First-principles data

L21 TiCo2Si, (110) surface plane
functional: BEEF-vdW, on RPBE's structures
H adsorption energy (BEEF-vdW): -0.64 eV
S adsorption energy (BEEF-vdW): -2.82 eV
difference in adsorption energies ΔE_ads(H) − ΔE_ads(S) at the BEEF-vdW level: 2.18 eV

Mg2SrN2 (No. 164), neutral vacancy on the Mg sublattice (V_Mg)
functional: DFT (r2SCAN)
M_tot(with vacancy) − M_tot(pristine): 1.96 Bohr magnetons

La3SiBr3 (No. 214)
functional: DFT (r2SCAN)
E_form: -1.7 eV atom⁻¹

Na2GeTeO6 (R3)
functional: hybrid DFT (HSE06)
calculated smallest direct band-gap energy Eg,dir: 5.08 eV
calculated band gap in the presence of spin-orbit coupling: 4.94 eV

Cr7Ba8AsF40 (No. 1)
functional: r2SCAN+U
calculated E_gap: 3.6 eV

Mn6HfGe6 (No. 191)
functional: DFT (r2SCAN)
E_form: -0.3 eV atom⁻¹

ScSbS3 (No. 11)
functional: hybrid DFT (HSE06)
calculated smallest direct band-gap energy Eg,dir: 1.71 eV
calculated band gap in the presence of spin-orbit coupling: 1.31 eV

GST124 (GeSb2Te4) (No. 160)
functional: r2SCAN+rVV10
mean atomic volume: 31 Å^3/atom

ordered Cd0.25Zn0.75Se (No. 215)
functional: r2SCAN+rVV10
remark: no self-trapped carrier was found
hole self-trapping energy: 0.00 eV

AuBe8Ge7As16 (I-4), (102) surface
functional: DFT (r2SCAN)
surface energy per unit area: 0.9 J m⁻²

RuZnO4 (No. 13)
functional: r2SCAN+U
calculated smallest direct band-gap energy Eg,dir: 0.36 eV

Pb24O23Se (No. 38), (011) surface plane
functional: r2SCAN+rVV10
surface energy per unit area: 0.4 J m⁻²

Sr4SnO6 (Cmce)
functional: DFT (r2SCAN)
magnetization M: 0.0 Bohr magnetons per atom

Sc2SiS (No. 166), (10-14) surface plane
functional: RPBE
RPBE adsorption energy of H: -0.12 eV
RPBE adsorption energy of O: -1.24 eV
DFT-RPBE ΔΔE_ads(H − O): 1.12 eV

CuTi15S32 (Cm)
functional: DFT (r2SCAN)
remark: the magnetic order is undecided
magnetization M: 0.0 Bohr magnetons per atom

Zr2Ba2O5 (No. 123)
functional: DFT (r2SCAN)
G: 79 GPa
E: 194 GPa